Calculated properties

Measurements on undoped YN (Fm-3m) find a band gap of 1.5 eV. HSE03 predicts that C_N in hexagonal yttrium mononitride (space group P6₃/mmc, no. 194) (1 out of 24) has a calculated widest band gap in the vicinity of the Fermi level of 0.906 eV, a calculated E_gap (HOMO-LUMO) of 0.906 eV, a total magnetic moment per cell of 1 μ_B and a largest local spin magnetic moment μ_spin of 0.318 μ_B. r2SCAN gives the (001) surface of ZnSnO3 (space group C2/m) (22.9 Å film) a valence band maximum below the vacuum level of 8.02 eV. LDA gives a hexagonal Ta₂NbN₃(101̄0) slab (space group P6̄2c, no. 190) (13.6 Å thick film) (remark: doubtful: it includes the strain energy of another functional's geometry) a specific surface energy of 3.68 J m⁻². Stillinger-Weber (force field) gives monoclinic Cd₆TeSSe₄ (space group Cm, no. 8) a V/N of 28.2 Å³ per atom. r2SCAN gives In (space group I4/mmm) an electronic DOS in a window of about ±0.4 eV centered on the Fermi energy of 0.456 states/eV per atom. PBE+D3(BJ) gives V substituting for W (site 1 of 4) in W4SSe7 (space group P3m1) (1 in 12) an energy of substitution of -0.29 eV. PBEsol predicts that a cubic Al₃Ag(111) slab (space group Pm3̄m, no. 221) (7.0 Å thick film) has a vacuum work function of 4.19 eV. WC gives a rhombohedral SnGe₄STe₄(112̄0) slab (space group R3m, no. 160) (6.3 Å thick film) a specific surface energy of 0.48 J m⁻². HSE06@PBE predicts that Fᵢ[0] in orthorhombic GeSiO₄ (space group C222₁, no. 20) (24-atom host supercell) has a calculated widest band gap in the vicinity of the Fermi level of 3.701 eV, a calculated E_gap (HOMO-LUMO) of 2.027 eV, a total magnetic moment per cell of 1 μ_B and a largest local spin magnetic moment μ_spin of 0.339 μ_B. PBE predicts that Geᵢ[0] in trigonal GeSi₃ (space group P3m1, no. 156) (36-atom host supercell) (remark: doubtful) has a total magnetic moment per cell of 0.248 μ_B and a largest local spin magnetic moment μ_spin of 0.027 μ_B. PBEsol gives monoclinic YScInN₃ (space group C2/m, no. 12) a VRH shear modulus G of 109.0 GPa, an isotropic Young's modulus in the Voigt–Reuss–Hill (VRH) scheme of 272.2 GPa, a Poisson's ratio (Voigt–Reuss–Hill average) of 0.248, a speed of sound (longitudinal, polycrystalline) of 7.178 km/s and a transverse wave speed cT in a polycrystalline solid of 4.154 km/s. PET-OMat-S (machine-learned potential) gives an orthorhombic FeMoAs₂(100) slab (space group Pmn2₁, no. 31) (5.0 Å thick film) a specific surface energy of 1.06 J m⁻².